DFT results

Cs4Na3CaAsTe3 [#12]; HSE06+D3; calculated least direct gap: 2.36 eV; density: 4.16 g/cm³
CaMg4Te5 [#166]; r2SCAN+rVV10; shear modulus: 32 GPa; Young's modulus: 80 GPa
Na3SbO [Cm], (130) surface; r2SCAN+rVV10 (remark: perhaps lowered by a distortion); surface energy: 0.43 J/m2
KNaMgSnSe4 [P422]; hybrid DFT (HSE06); calculated band gap: 2.14 eV
TaPd24Cu2Zn10Al11 [P-3m1]; DFT (r2SCAN); density: 9.33 g/cm³; energy above competing phases: 37 meV/atom; cohesive energy: 4.19 eV/atom; states at Fermi level: 0.39 per eV per atom
KSr3Ir2Ta2O12 [#201]; DFT (r2SCAN); shear modulus: 91 GPa; Young's modulus: 237 GPa
Ti4Pt2C2N [#164]; DFT-PBEsol; magnetic moment: 0.00 μB/atom
Mg2TeS [#115]; hybrid DFT (HSE06); calculated least direct gap: 2.60 eV; density: 3.11 g/cm³; energy above competing phases: 65 meV/atom
Ba2ScZrO5F [#99]; hybrid DFT (HSE06); volume: 14.6 Å³/atom
Ag2(BF4)F2 [#26]; DFT (r2SCAN); volume: 14.8 Å³/atom
PdXe35 [P-6m2], (10-11) surface; r2SCAN+rVV10 (remark: perhaps lowered by a distortion); surface energy: 0.04 J/m2
Cu2Ni4(TeO6)(TeO3)2 [#2]; r2SCAN+U; shear modulus: 28 GPa; Young's modulus: 73 GPa